Computed values

PET-MAD-S 1.6 (machine-learned potential) predicts that Sn (space group Fm-3m) has an energy relative to the β-tin structure of 107.9 meV/atom.